We ran RPBE ΔSCF on r2SCAN+rVV10 geometries on a surface Ti atom (bonded to 5 N, and to F of the adsorbate; 0.1 Å below the adsorbate-free surface's top heavy atom) beside reacted hexafluoroacetylacetone (enol) (split into C5H2F5O2 (on Ti) and F (on Ti)) on TiN(100) (clean surface) (coverage 0.86 per nm²) (remark: its lab check passed, but had no case like this; its calibration, in a metal, may not carry over; other products may be lower) and found that its Fermi-referenced Ti 2p3/2 XPS binding energy calibrated to a single measured peak is 454.86 eV.

We ran PBEsol ΔSCF on r2SCAN geometries on a Ti atom (bonded to 5 N at 1.97 to 2.14 Å; 2.3 Å from the defect's centre; in the electrode's outer plane) at an O vacancy (2.1 Å into the amorphous HfO2 from the electrode's outer plane) in a stack of amorphous HfO$_2$ capacitor with TiN(001) electrodes and 5.2 excess O atoms per nm² (remark: atoms' shifts narrowly missed their lab check; one small model of the interface; the stack has a lower, rebuilt form; includes a wider rearrangement of the stack; atoms move off their sites) and found that its XPS binding energy of Ti 2p3/2 with respect to the Fermi level, calibrated to a single experimental line is 455.80 eV, its Ti 2p binding energy shift with respect to the average peak position within the electrode without the defect is 0.29 eV, its Ti 2p binding energy shift due to initial-state effects, relative to the line averaged over the electrode interior before the defect is introduced is 0.33 eV and its screening term of ΔBE(Ti 2p) vs. avg. BE inside the electrode without the defect is -0.04 eV.

We ran r2SCAN ΔSCF on r2SCAN+rVV10 geometries on a surface Ti atom (bonded to 5 Si, and to O of the adsorbate; level with the adsorbate-free surface's top heavy atom) beside reacted O2 (split into 2 × O (on Si and Ti)) on bare TiSi$_2$ (001) substrate (C54 phase) (coverage 0.64 per nm²) (remark: its lab check passed, but had no case like this; the thin slab distorts; the surface is metastable, as it has a lower form; its calibration, in a metal, may not carry over; other products may be lower) and found that its Fermi-referenced Ti 2p3/2 XPS binding energy calibrated to a single measured peak is 454.34 eV.

When a Ti atom (bonded to 5 N at 2.05 to 2.16 Å and 1 O at 2.24 Å; bonded to the added O; 2.3 Å into the electrode from the electrode's outer plane that the polarization points towards) at O on N's site (1.1 Å into the electrode from the electrode's outer plane that the polarization points towards) in a stack of o-Hf$_{0.5}$Zr$_{0.5}$O$_2$ layer with TiN(111) contacts on both sides and a surplus of 5.6 O atoms per nm² is calculated with r2SCAN ΔSCF (remark: atoms' shifts narrowly missed their lab check; one small model of the interface; the oxide has a head-to-head domain wall), the XPS binding energy of Ti 2p3/2 with respect to the Fermi level, calibrated to a single experimental line is 455.25 eV and the Ti 2p binding energy shift with respect to the average peak position within the electrode without the defect is 0.10 eV.

We ran PBEsol ΔSCF on r2SCAN+rVV10 geometries on a surface Ti atom (bonded to 5 O, and to Cl of the adsorbate; 0.4 Å below the adsorbate-free surface's top heavy atom) beside reacted SiMe3Cl (split into C3H9Si (on O) and Cl (on Ti)) on bare anatase TiO2(101) (coverage 0.86 per nm²) (remark: its lab check passed, but had no case like this; its calibration, in a metal, may not carry over; other products may be lower; less sure for a transition metal in a compound) and found that its Ti 2p3/2 core-electron binding energy (CEBE) from the adsorbate-free substrate's vacuum level on a scale anchored to one measured line is 462.92 eV.

We ran LAK ΔSCF on r2SCAN geometries on a Ti atom (bonded to 5 N at 2.04 to 2.14 Å; in the electrode's outer plane) in a stack of a-ZrO$_2$ between two TiN(001) contacts (remark: atoms' shifts narrowly missed their lab check; one small model of the interface; the stack has a lower, rebuilt form) and found that its XPS binding energy of Ti 2p3/2 with respect to the Fermi level, calibrated to a single experimental line is 454.97 eV and its Ti 2p chemical shift from the mean binding energy in the electrode interior is -0.02 eV.

We ran r2SCAN ΔSCF on a Ti atom (bonded to 1 O at 1.80 Å and 5 N at 2.08 to 2.27 Å; in the electrode's outer plane) in a stack of amorphous Al$_2$O$_3$ capacitor with TiN(001) electrodes and 5.2 excess O atoms per nm² (remark: atoms' shifts narrowly missed their lab check; one small model of the interface; the stack has a lower, rebuilt form) and found that its XPS binding energy of Ti 2p3/2 with respect to the Fermi level, calibrated to a single experimental line is 455.98 eV and its Ti 2p chemical shift from the mean binding energy in the electrode interior is 0.94 eV.

We ran LAK ΔSCF on r2SCAN geometries on a Ti atom (bonded to 1 O at 2.02 Å and 5 N at 2.03 to 2.22 Å; bonded to the added O; in the electrode's outer plane against the amorphous HfO2) at interstitial O (2.0 Å into the amorphous HfO2 from the electrode's outer plane) in a stack of MIM capacitor with TiN(001) electrodes, amorphous HfO$_2$ and amorphous SiO$_2$ dielectrics and 1.7 added O per nm² (remark: atoms' shifts narrowly missed their lab check; one small model of the interface; includes a wider rearrangement of the stack; atoms move off their sites) and found that its XPS binding energy of Ti 2p3/2 with respect to the Fermi level, calibrated to a single experimental line is 455.56 eV and its Ti 2p binding energy shift with respect to the average peak position within the electrode without the defect is 0.56 eV.